Calculated properties

Sr3BiP [Pnma]; r2SCAN+rVV10 shifted to the HSE06 gap; refractive index at 589 nm (along a): 3.85; refractive index at 589 nm (along b): 3.70; refractive index at 589 nm (along c): 3.68
RbScGeSe3 [P2_1/m]; r2SCAN+rVV10 shifted to the HSE06 gap; refractive index at 589 nm (at 31° from a): 2.63; refractive index at 589 nm (at 53° from c): 2.94; refractive index at 589 nm (along b): 4.40
RbKNbCl6 [P-31c]; r2SCAN+rVV10 shifted to the HSE06 gap; refractive index at 589 nm (across c): 1.70; refractive index at 589 nm (along c): 1.67
AgPuF6 [R-3]; r2SCAN shifted to the HSE06 gap; refractive index at 589 nm (across c): 2.78; refractive index at 589 nm (along c): 3.35
LuYCr2O8 [F222]; r2SCAN+U shifted to the HSE06 gap; refractive index at 589 nm (along a): 2.65; refractive index at 589 nm (along b): 2.58; refractive index at 589 nm (along c): 2.56
CsCaScBr6 [P312]; r2SCAN+rVV10 shifted to the HSE06 gap; refractive index at 589 nm (across c): 1.75; refractive index at 589 nm (along c): 1.74
Cs2Rb2HgSb2 [R-3m]; r2SCAN+rVV10 shifted to the HSE06 gap; refractive index at 589 nm (across c): 2.67; refractive index at 589 nm (along c): 4.06
Na3Mg2MoO6 [C2/m]; r2SCAN+U shifted to the HSE06 gap; refractive index at 589 nm (nearly perpendicular to the ab plane): 1.94; refractive index at 589 nm (along b): 2.18; refractive index at 589 nm (at 8° from a): 2.24
FeAuBrCl3 [P1]; r2SCAN+U+rVV10 shifted to the HSE06 gap; refractive index at 589 nm (at 49° from b): 2.08; refractive index at 589 nm (at 39° from a): 2.30; refractive index at 589 nm (at 54° from c): 2.42
InAlSeS2 [Cmc21]; r2SCAN+rVV10 shifted to the HSE06 gap; refractive index at 589 nm (along a): 2.62; refractive index at 589 nm (along b): 2.58; refractive index at 589 nm (along c): 2.65
GeB2O5 [P1]; r2SCAN+rVV10 shifted to the HSE06 gap; refractive index at 589 nm (at 52° from c): 1.51; refractive index at 589 nm (at 48° from b): 1.59; refractive index at 589 nm (at 34° from a): 1.61
Co3Cr4(PO4)6 [P-1]; r2SCAN+U shifted to the HSE06 gap; refractive index at 589 nm (at 51° from a): 1.82; refractive index at 589 nm (at 33° from c): 1.86; refractive index at 589 nm (at 7° from b): 1.87
BaSrH3Br [P3m1]; r2SCAN shifted to the HSE06 gap; refractive index at 589 nm (across c): 2.07; refractive index at 589 nm (along c): 2.00
C26H26O8 [P-1]; r2SCAN+rVV10 shifted to the HSE06 gap; refractive index at 589 nm (at 39° from c): 1.64; refractive index at 589 nm (at 54° from c): 1.82; refractive index at 589 nm (at 28° from b): 1.92
Sr2CaSbN [P4/mmm]; r2SCAN+rVV10 shifted to the HSE06 gap; refractive index at 589 nm (across c): 3.34; refractive index at 589 nm (along c): 3.19
PmSeCl [P2_1/m]; r2SCAN+rVV10 shifted to the HSE06 gap; refractive index at 589 nm (perpendicular to the ab plane): 2.29; refractive index at 589 nm (along b): 2.37; refractive index at 589 nm (along a): 2.55
Eu(BH4)2 [Pbcn]; r2SCAN shifted to the HSE06 gap; refractive index at 589 nm (along a): 1.72; refractive index at 589 nm (along b): 1.75; refractive index at 589 nm (along c): 1.75
BaSr2(BO3)2 [C2/m]; r2SCAN shifted to the HSE06 gap; refractive index at 589 nm (at 9° from c): 1.70; refractive index at 589 nm (along b): 1.74; refractive index at 589 nm (nearly perpendicular to the bc plane): 1.76
Pb2B5O9I [Pnn2]; r2SCAN shifted to the HSE06 gap + SOC; refractive index at 589 nm (along a): 2.22; refractive index at 589 nm (along b): 2.32; refractive index at 589 nm (along c): 2.01
CsCuScBr6 [P1]; r2SCAN+rVV10 shifted to the HSE06 gap; refractive index at 589 nm (at 6° from c): 2.17; refractive index at 589 nm (at 35° from a): 2.50; refractive index at 589 nm (at 18° from b): 2.84
C6H7NO6S2 [P-1]; r2SCAN+rVV10 shifted to the HSE06 gap; refractive index at 589 nm (at 21° from a): 1.65; refractive index at 589 nm (at 29° from c): 1.84; refractive index at 589 nm (at 37° from b): 1.85
HAsO2 [Pna2_1]; r2SCAN+rVV10 shifted to the HSE06 gap; refractive index at 589 nm (along a): 1.79; refractive index at 589 nm (along b): 1.85; refractive index at 589 nm (along c): 1.93
SrSiH6 [R-3m]; r2SCAN shifted to the HSE06 gap; refractive index at 589 nm (across c): 2.02; refractive index at 589 nm (along c): 2.10
C26H24Cd2N6O14 [P-1]; r2SCAN+rVV10 shifted to the HSE06 gap; refractive index at 589 nm (at 48° from c): 1.50; refractive index at 589 nm (at 52° from a): 1.88; refractive index at 589 nm (at 46° from c): 1.89
Fr2Be3S4 [Ibam]; r2SCAN shifted to the HSE06 gap; refractive index at 589 nm (along a): 2.16; refractive index at 589 nm (along b): 2.16; refractive index at 589 nm (along c): 2.13
K3Lu(PO4)2 [P2_1/m]; r2SCAN shifted to the HSE06 gap; refractive index at 589 nm (at 19° from a): 1.65; refractive index at 589 nm (along b): 1.66; refractive index at 589 nm (at 20° from c): 1.67
La2AsH3 [C2/m]; r2SCAN shifted to the HSE06 gap; refractive index at 589 nm (along b): 3.73; refractive index at 589 nm (at 5° from c): 3.97; refractive index at 589 nm (nearly perpendicular to the bc plane): 4.19
rhombohedral SmOF; r2SCAN shifted to the HSE06 gap; refractive index at 589 nm (across c): 1.83; refractive index at 589 nm (along c): 1.80 [experiment: SmOF (phase not stated): refractive index = 1.82 (at 589 nm)]
YbI2 [P-3m1]; r2SCAN+rVV10 shifted to the HSE06 gap; refractive index at 589 nm (across c): 2.11; refractive index at 589 nm (along c): 1.97
Ca3NbN3 [Cmcm]; r2SCAN shifted to the HSE06 gap; refractive index at 589 nm (along a): 2.76; refractive index at 589 nm (along b): 2.64; refractive index at 589 nm (along c): 1.27
CsKRuF6 [Cm]; r2SCAN shifted to the HSE06 gap; refractive index at 589 nm (at 24° from c): 1.57; refractive index at 589 nm (along b): 1.59; refractive index at 589 nm (at 24° from a): 1.60
CsLiTlSb [R3m]; r2SCAN+rVV10 shifted to the HSE06 gap; refractive index at 589 nm (across c): 4.05; refractive index at 589 nm (along c): 2.97